r²SCAN run on VNi₃Al₂ (No. 123) finished: net moment = 0.00 μB per atom
HSE06 run on InGa₇N₈ (No. 8), In-site Sn finished: transition level above valence band (+1/0) = 2.67 eV, transition level below conduction band (+1/0) = 0.02 eV
r2SCAN with HSE06 band edges run on β-Ga₂O₃, Zn interstitial (remark: further charges may be stable) finished: transition level above valence band (+2/+1) = 4.06 eV, transition level below conduction band (+2/+1) = 0.12 eV, transition level below conduction band (+1/0) = 0.03 eV
r²SCAN run on HgPbP₁₄ (No. 62), small electron polaron (remark: no self-trapped carrier was found) finished: trapping energy = 0.00 eV
r2SCAN+rVV10 with HSE06 band edges run on Al₂SbAs (No. 122), antisite Sb on the Al sublattice finished: unpaired electrons (charge +2) = 0.00, unpaired electrons (charge +1) = 1, unpaired electrons (charge 0) = 0.00, unpaired electrons (charge -1) = 1
HSE06 run on C₁₂H₁₂Dy₂N₂O₁₆(101) surface (No. 2), top layer half a plane of H, then O, from the bulk band edges (remark: 4f levels left out) finished: ionization potential = 7.77 eV
r2SCAN+rVV10 run on BaFe₂Se₃(010) surface (No. 26), top layer Se, then Se and 2 Fe, from the bulk band edges finished: electron affinity = 4.91 eV
r²SCAN run on Nb₂O₃(213̄4) surface (No. 148), top layer Nb₂O₃, then Nb₂O₃ finished: work function = 3.32 eV